Crystal & Symmetry & Case & Theory & Energy relative to the Cmc21 order with 44% unlike pairs [meV/atom] \\
\hline
Ga2AlP3 & #36 & ordered, space group Cmc21, 33% unlike pairs & MACE-MPA-0 (machine-learned potential) & 0.815 \\